{"formula": "dried amorphous SiO2, with strained, exposed Si and 1.4 free OH per nm²", "case": "surface O atom (bonded to 2 Si, and to Al of the adsorbate; 3.0 Å below the adsorbate-free surface's top heavy atom) beside the adsorbed product of the step O-H* + AlMe3 → O-AlMe2* + CH4, coverage 0.69 per nm²", "xc": "r2SCAN+rVV10", "remark": "one small patch, and a learned potential made the glass; the surface is metastable, as it has a lower form; the product may have lower forms", "smallest bond length d(O–Si) [angstrom]": 1.70, "longest O–Si bond [angstrom]": 1.71, "surface–adsorbate O–Al bond length [angstrom]": 2.19}